C at an interstitial site near the interface between (1-100)-oriented 4H-SiC and its SiO2 overlayer (0.9 Å into the 4H-SiC from interface 1, bonded to 3 C at charge +2, bonded to 3 C + 1 Si at charge -4) was studied in DFT-r2SCAN (remark: one site in one model; shallow levels aren't counted; includes a wider rearrangement of the stack; the defect moves or rebonds away from this site), where its stable charge state at the VBM of 4H-SiC equals 2 e and its thermodynamically stable charge state with the Fermi level at the 4H-SiC CBM equals -3 e.